Compound & Symmetry & System & Functional & Remark & Result \\
\hline
NdRh2Si2 & I4/mmm & (001) surface plane & RPBE & - & RPBE ΔE_ads(*C) 2.40 eV; CH3 adsorption energy (RPBE) 0.14 eV; C adsorption energy minus CH3 adsorption energy (RPBE) 2.27 eV \\
UFe2As2 & I4/mmm & - & DFT-r2SCAN & - & net magnetization 1.62 μB per atom \\
sodium-doped SnS with a dopant concentration of 10^19.1 cm⁻³, annealed at 275 °C after growth at 700 °C, an anion share of 1 and a hydrogen partial pressure of 10^−2.5 bar & - & - & VASP (PBEsol with hybrid band edges) & hydrogen from H2 or its compound with the anion, whichever gives it the lower chemical potential & log₁₀ of the free-hole density nh in cm⁻³ 19.89; base-10 logarithm of the compensating charge per cubic centimeter 14.73; log10 of the solid solubility limit in atoms/cm³ 20.55; solute supersaturation Δμ -0.479 eV \\
ZnBeO2 & Pmc21 & - & r2SCAN+rVV10 & - & net magnetization 0.00 μB per atom \\